GaInZnO4 (space group R3m), gold-on-gallium substitution (AuGa), ordered cell, neutral defect density 1e20 cm⁻³ by PBEsol (partly with r2SCAN force constants) + T-matrix and Boltzmann transport (remark: the same calculation in r2SCAN missed its lab check; the real, disordered material conducts heat much less well) → average inverse relaxation time for phonon-defect scattering at 1 THz (mass term only) 0.42 ns⁻¹, average inverse relaxation time for phonon-defect scattering at 1.5 THz (mass term only) 3.0 ns⁻¹
Si-I, sulfur on a lattice site (SSi), electrically neutral, 1x10^20 defects/cc by PBEsol (partly with r2SCAN force constants) + T-matrix and Boltzmann transport (remark: the same calculation in r2SCAN missed its lab check; rough, as its electronic state depends on the k-points; the force constants are rough; sensitive to a small gap between the defect's levels) → average inverse relaxation time for phonon-defect scattering at 1 THz (mass term only) 0.00066 ns⁻¹, average inverse relaxation time for phonon-defect scattering at 1.5 THz (mass term only) 0.0037 ns⁻¹, average inverse relaxation time for phonon-defect scattering at 2 THz (mass term only) 0.014 ns⁻¹, average inverse relaxation time for phonon-defect scattering at 3 THz (mass term only) 0.19 ns⁻¹, average inverse relaxation time for phonon-defect scattering at 4 THz (mass term only) 1.0 ns⁻¹, average inverse relaxation time for phonon-defect scattering at 6 THz (mass term only) 1.0 ns⁻¹
AlSb (space group F-43m), phosphorus-on-aluminum substitution (PAl), q = +1, 1 unpaired spin, defect density 1e20 cm⁻³, without phonon-carrier scattering by r2SCAN + T-matrix and Boltzmann transport (remark: this method missed its lab check on dopants that give free carriers; leaves out scattering by the defect's spin or reorientation) → average inverse relaxation time for phonon-defect scattering at 0.5 THz (mass term only) 7.3e-05 ns⁻¹, average inverse relaxation time for phonon-defect scattering at 1 THz (mass term only) 0.0015 ns⁻¹, average inverse relaxation time for phonon-defect scattering at 1.5 THz (mass term only) 0.016 ns⁻¹, average inverse relaxation time for phonon-defect scattering at 2 THz (mass term only) 0.084 ns⁻¹, average inverse relaxation time for phonon-defect scattering at 3 THz (mass term only) 0.090 ns⁻¹
c-In2O3, chromium-on-indium substitution (CrIn), C2 In site, q = 0, 3 unpaired spins, 1×10²⁰ defects/cm³ by r2SCAN + T-matrix and Boltzmann transport (remark: this method missed its lab check; leaves out scattering by the defect's spin or reorientation) → average inverse relaxation time for phonon-defect scattering at 0.5 THz (mass term only) 0.0046 ns⁻¹, average inverse relaxation time for phonon-defect scattering at 1 THz (mass term only) 0.070 ns⁻¹, average inverse relaxation time for phonon-defect scattering at 1.5 THz (mass term only) 0.35 ns⁻¹, average inverse relaxation time for phonon-defect scattering at 2 THz (mass term only) 1.1 ns⁻¹, average inverse relaxation time for phonon-defect scattering at 3 THz (mass term only) 5.9 ns⁻¹, average inverse relaxation time for phonon-defect scattering at 4 THz (mass term only) 23 ns⁻¹